compound	symmetry	case	method	remark	ionization energy [eV]	experimental value
rhombohedral SnGe3 (tin germanide)	No. 160	(11-20)-oriented surface, 4.2 Å slab, dangling bonds saturated with H	r2SCAN	-	5.1	-
tetragonal GaTaO4 (gallium tantalum oxide)	No. 141	(110)-oriented surface, film thickness 9.1 Å	PW91	-	7.6	-
wurtzite AlP	P63mc	(10-10) surface, 13.4 Å film	PBEsol	-	5.7	-
trigonal HgZnO2 (mercury zinc oxide)	No. 156	(11-20)-oriented surface, film thickness 3.4 Å	r2SCAN+D4	doubtful	6.0	-
SbAsO4	-	sheet	r2SCAN	-	7.0	-
K3P	P63/mmc	(0001) surface, 15.2 Å film	PBE+D3	-	2.1	-
monoclinic In5GaSe6 (indium gallium selenide)	No. 8	ultrathin sheet, N = 2 layers	r2SCAN+D3(BJ)	doubtful	5.8	-
Sr2Ca2SiGe	Pmn21	(100) surface, 9.8 Å film	HSE06@PBE	-	3.1	-
ZrO2	P42/nmc	(100) surface, 3.6 Å film	r2SCAN	-	6.4	-
trigonal SnGe2SeTe2 (11-20) surface	No. 156	film thickness 4.2 Å	HSE06@PBE	-	5.0	-
monoclinic GaAlS3 (gallium aluminum sulfide)	No. 12	(100)-oriented surface, film thickness 22.7 Å	PBEsol+D3	-	6.1	-
InAl2PAs2	Cm	(010) surface, 4.1 Å film	PBEsol	-	5.6	-
trigonal MoSeTe	No. 164	ultrathin sheet, N = 3 layers	LDA	doubtful	4.5	-
3C-AlN (110) surface	-	film thickness 7.7 Å	r2SCAN	-	5.7	AlN (P63mc): ionisation energy 9.5 eV (air-exposed epitaxial film, unchanged after sputter and anneal, synchrotron ARUPS)
zincblende GaAs (110) surface	No. 216	film thickness 6.0 Å	PBE	-	5.0	ionisation energy 5.47 eV (single crystal, (110) face, cleaved surface, photoelectric yield spectra)
SiO2	-	thin (001)-oriented layer, t ≈ 9 Å, outermost O atoms replaced with Se	PBE	-	6.5	-
hexagonal Mg2Cl3Br (11-20) surface	No. 187	film thickness 8.6 Å	PBE+D3(BJ)	-	6.6	-
chalcopyrite CuGaSe2 (110) surface	No. 122	film thickness 8.0 Å	LDA	-	5.4	-
rhombohedral CdZnSeTe (11-20) surface	No. 160	film thickness 19.7 Å	revPBE+D3	-	5.3	-
monoclinic SrCaZn4P4 (strontium calcium zinc phosphide)	No. 12	(010)-oriented surface, film thickness 8.0 Å	r2SCAN	-	4.2	-
orthorhombic perovskite LaGaO3 (001) surface	-	film thickness 11.0 Å	PBEsol	-	6.1	-
CdHgSTe	R3m	(11-20) surface, 4.4 Å film	PBEsol	-	5.4	-
trigonal Cd2ZnS3 (cadmium zinc sulfide)	No. 156	(11-20)-oriented surface, film thickness 6.1 Å	PBE+D3(BJ)	-	6.0	-
anatase HfO2 (001) surface	No. 141	film thickness 10.5 Å	PBEsol	-	5.9	-